Al2Ga2MgZnO8 [Imm2] by r2SCAN+rVV10 => excess enthalpy over a mechanical mixture of Imma AlGaZnO<sub>4</sub> and Imma AlGaMgO<sub>4</sub> -1.270 meV atom⁻¹